Calculated properties

formula  system  method  remark  E_ads of the molecule (negative = bound) [eV]
clean Ru(0001) surface  tetrakis(dimethylamido)hafnium adsorbed on a full inhibitor layer of butanoic acid (bound by nPrCOOH → C4H7O2* + ½ H2; 6.3 per nm²), less one molecule per cell,, surface cell area 1.57 nm²  r2SCAN+rVV10  not checked against measurements  -0.61